According to r2SCAN with HSE06 band edges, SiGe(001) contacted by Ag3Sn (remark: this method failed its lab check) has a barrier height ΦBn of 0.74 eV and a barrier height ΦBp of 0.29 eV.
According to r2SCAN with HSE06 band edges, CoSi2 on AlAs(001) (remark: this method failed a lab check: a barrier's change between two contacts on one III–V crystal; this method failed a lab check: a barrier's change between two nitrides or other such compounds on Si or Ge) has a barrier height ΦBn of 0.93 eV and a barrier height ΦBp of 1.06 eV.
According to r2SCAN+rVV10 with HSE06 band edges, LaSe(100) on CuScO2(10-10) (remark: this method failed a lab check: a barrier's change between two metals on one substrate) has a barrier height ΦBn of 1.33 eV and a barrier height ΦBp of 2.32 eV.
At the r2SCAN with hybrid band edges level, amorphous Hf2Nb2O9 on 4H-SiC (remark: a learned potential made the glass; this method failed a lab check: barrier for electrons) shows a conduction band offset (CBO, Hf2Nb2O9 relative to 4H-SiC) of 0.10 eV.
According to r2SCAN+rVV10 with HSE06 band edges, SrSn(010) on CaSb2O6(10-11) (remark: this method failed a lab check: a barrier's change between two metals on one substrate) has a barrier height ΦBn of 1.52 eV and a barrier height ΦBp of 3.29 eV.
According to r2SCAN+rVV10 with HSE06 band edges, Ru(0001) on Sr2PdO3(001) (remark: this method failed a lab check: a barrier's change between two metals on one substrate) has a barrier height ΦBn of 0.63 eV and a barrier height ΦBp of 1.40 eV.
At the r2SCAN+rVV10 with HSE06 band edges level, the monolayer SnS/Y(0001) interface (remark: the sheet didn't stay whole; this method failed a lab check: a barrier's change between two contacts, against spectra) shows a barrier height ΦBn of 0.817 eV and a barrier height ΦBp of 1.321 eV.
At the r2SCAN level, TiSi(111)/Si(001), F interstitial at the interface (1.12·10¹⁴ at./cm²) (remark: another sort of site lies lower; a nearly equal site gives another shift; an idealized interface; this method failed its lab check) shows a Schottky barrier height for electrons of 0.32 eV and a SBH for holes of 0.46 eV.
According to r2SCAN+rVV10 with HSE06 band edges, P-3m1 Ta2C(01-11) on Fm-3m K2Te(111) (remark: this method failed a lab check: a barrier's change between two metals on one substrate) has a barrier height ΦBn of 0.28 eV and a barrier height ΦBp of 2.51 eV.
At the r2SCAN+rVV10 with HSE06 band edges level, Sb(0001)/La2SiO5(100) shows a barrier height ΦBn of 3.61 eV.
According to r2SCAN+rVV10 with HSE06 band edges, Fe(110) on BaO-ended BaSnO3(001) (cubic perovskite structure) has a barrier height ΦBn of -0.75 eV.
At the r2SCAN+rVV10 with HSE06 band edges level, Pt2Te3(0001) on YCuS2(001) (remark: this method failed a lab check: a barrier's change between two metals on one substrate) shows a barrier height ΦBn of 1.38 eV and a barrier height ΦBp of 1.27 eV.
At the r2SCAN with HSE06 band edges level, In2AsP(110) contacted by Ba (remark: this method failed a lab check: a barrier's change between two contacts on one III–V crystal; this method failed a lab check: a barrier's change between two nitrides or other such compounds on Si or Ge) shows a barrier height ΦBn of -0.11 eV and a barrier height ΦBp of 0.86 eV.
At the r2SCAN+rVV10 with HSE06 band edges level, Ru(0001) on ScPO4(100) (zircon structure) shows a barrier height ΦBn of 2.40 eV.
According to r2SCAN with HSE06 band edges, β-Ga2O3(100) contacted by TiRe (remark: this method failed its lab check) has a barrier height ΦBn of 0.71 eV and a barrier height ΦBp of 3.47 eV.
According to r2SCAN with HSE06 band edges, InAlAs2(110) contacted by NiP3 (remark: this method failed its lab check) has a barrier height ΦBn of 0.70 eV and a barrier height ΦBp of 0.66 eV.